[RPBE//rev-vdW-DF2] CH2CHCH2* on the Si-terminated RhSi(011) surface (MnP structure type, axes b < a < c) (remark: the same calculation in rev-vdW-DF2 missed its lab check): formation energy relative to CH4(g) and H2(g) = 3.05 eV
[PBEsol on HSE06 geometries] InGaZnO4 in P2/m, Hf(In)-v(Zn) associate, Ga and Zn ordered in rows, charge 0, spin 1/2, on the In site with 6 O at a mean 2.19 Å, about C1 symmetry, nucleus: O with 1 Hf at 2.00 Å and 2 In at 2.11 Å, 3.06 Å from the atom with the most spin (remark: this charge is never the stable one; the sign means little, as η is near 1): e²qQ/h for ¹⁷O = 2.20 MHz
[r2SCAN+rVV10] clean GaAs(110), reaction Ga(CH3)3(g) → Ga(CH3)2* + CH3* (dissociative adsorption; Ga(CH3)2 goes to the As atom and CH3 to the Ga atom) at two top atoms that surface each other across a trough (bare Ga and bare As), 1.35 nm² cell: zero-point energy correction to the reaction energy from the separated reactants to the product = 0.03 eV
[r2SCAN+rVV10] amorphous Si3N4 with 4.3 NH2 and 4.3 NH per nm², surface N atom (bonded to 2 Si, and to Hf of the adsorbate; accepting an H bond from N; 1.5 Å below the adsorbate-free surface's top heavy atom) beside reacted HfBr4 (split into Br3Hf (on N) and Br (on Si)), coverage 0.86 per nm² (remark: one small patch, and a learned potential made the glass; the surface is metastable, as it has a lower form; other products may be lower): shortest N–Si bond = 1.70 Å, distance from N to its farthest bonded Si neighbor = 1.75 Å, N–Hf bond length to the adsorbate = 2.23 Å, acceptor···H separation in the H bond accepted from N–H = 2.23 Å
[PBE0-D3(BJ)//ωB97X-D3(BJ)] gas-phase dissociative ionization e⁻ + SiMe3(iBu) → SiMe2(iBu)⁺ + CH3 + 2 e⁻ (remark: not checked against measurements): thermochemical threshold E_th(0 K) = 9.70 eV
[binary-encounter-Bethe (BEB) theory on Hartree-Fock orbitals with an ωB97M-V threshold] gaseous GaMe2(O2CH), name: (formato)dimethylgallium (remark: not checked against measurements): electron-impact total ionization cross section (TICS) at 12 eV = 0.225 Å², electron-impact total ionization cross section (TICS) at 15 eV = 0.976 Å², electron-impact total ionization cross section (TICS) at 20 eV = 3.57 Å², electron-impact total ionization cross section (TICS) at 30 eV = 7.68 Å², electron-impact total ionization cross section (TICS) at 50 eV = 11.5 Å², electron-impact total ionization cross section (TICS) at 70 eV = 12.6 Å²
[rev-vdW-DF2] NH2 adsorbed on Pt(111), 1.29 nm² cell (remark: a forced packing, past saturation; the thin slab's top layer has slid): adsorbate formation energy averaged over the layer, 14.8 nm⁻², with chemical potentials set by NH3(g) and H2(g) = 1.14 eV
[ωB97X-D3(BJ)] gaseous SiF2⁻, doublet, anion of: silicon difluoride: distance from central Si to ligand F = 1.684 Å, F–Si–F angle = 97 deg